Computed values

| Compound | System | Functional | Remark | Result |
|---|---|---|---|---|
| amorphous In-Ga-Zn oxide (In:Ga:Zn = 1:1:4) | defect-free | r2SCAN | such values missed their lab check; a learned potential made the glass | mean size of the quadrupole coupling C_Q of ¹⁷O (mean over 6 quenched samples) 3.07 MHz; mean size of the quadrupole coupling C_Q of ¹⁷O (lowest of 6 quenched samples) 2.97 MHz; mean size of the quadrupole coupling C_Q of ¹⁷O (highest of 6 quenched samples) 3.19 MHz; scatter (1σ) of the mean size of the quadrupole coupling C_Q of ¹⁷O (over 6 quenched samples) 0.08 MHz; mean size of the quadrupole coupling C_Q of ⁶⁷Zn (mean over 6 quenched samples) 20.1 MHz; mean size of the quadrupole coupling C_Q of ⁶⁷Zn (lowest of 6 quenched samples) 18.3 MHz |
| amorphous In-Zn oxide (In:Zn = 5:1) | 102 O atoms, defect-free, quenched sample 3 | r2SCAN | such values missed their lab check; a learned potential made the glass | mean size of the quadrupole coupling C_Q of ¹⁷O (over all) 2.86 MHz; mean size of the quadrupole coupling C_Q of ¹⁷O (over the 27 bonded to 3 metals) 4.29 MHz; mean size of the quadrupole coupling C_Q of ¹⁷O (over the 73 bonded to 4 metals) 2.34 MHz |